{"formula": "Y4RuPd2", "sg": "R-3m", "xc": "r2SCAN meta-GGA", "plasma energy [eV]": 3.76, "rms band velocity at the Fermi level [×10⁵ m/s]": 4.98, "ρλ [×10⁻¹⁶ Ω m²]": 18.1, "ħω_p,min [eV]": 3.74, "maximum plasma energy ħω_p [eV]": 3.79, "product of bulk resistivity and mean free path (ρ0λ) along the optimal axis [×10⁻¹⁶ Ω m²]": 17.7}